compound & symmetry & case & method & remark & substitution energy [eV] \\
\hline
beta-selenium dioxide & #26 & Cd atom occupying a Se lattice site (site 1 of 2), 1 out of 16 & PET-OMat-S+D3(BJ) (machine-learned potential) & - & 0.32 \\
rhodium triarsenide & #204 & Fe atom occupying a Rh lattice site, 1 out of 8 & r2SCAN+rVV10 & - & 1.54 \\
BaPtZn & #194 & Sr atom occupying a Ba lattice site, 1 out of 8 & r2SCAN & - & -0.07 \\
Ca5In & #123 & Pb atom occupying an In lattice site, 1 out of 4 & PBEsol & doubtful & -0.25 \\
Nb4InC2P & P-6m2 & Cl substituting for P, 1 in 4 & r2SCAN & - & 1.34 \\
In4Ga2P3As3 & #6 & Zn atom occupying a Ga lattice site (next to 1 As and 3 P), 1 out of 4 & PET-OMat-S (machine-learned potential) & - & 0.39 \\
LuPdSn & #157 & Y atom occupying a Lu lattice site, 1 out of 9 & SevenNet-l3i5 (machine-learned potential) & doubtful: it relaxed to a cell whose proportions differ from the given one's by over 8% & -0.13 \\
InAl5Sb6 & #156 & Ge atom occupying an In lattice site, 1 out of 4 & r2SCAN & - & 1.25 \\
chalcopyrite AgGaS2 & I-42d & B substituting for Ga, 1 in 8 & HSE06 & - & 1.50 \\
cubic magnesium peroxide & - & Ti atom occupying a Mg lattice site, 1 out of 16 & r2SCAN+rVV10 & - & 0.48 \\
2H-SnS2 & P-3m1 & Li substituting for Sn, 1 in 9 & r2SCAN+rVV10 & - & 2.69 \\
ordered MoSe0.5Te1.5 & #1 & Cl atom occupying a Se lattice site (site 1 of 2), 1 out of 4 & HSE06 & doubtful: it includes the strain energy of another functional's geometry & 0.90 \\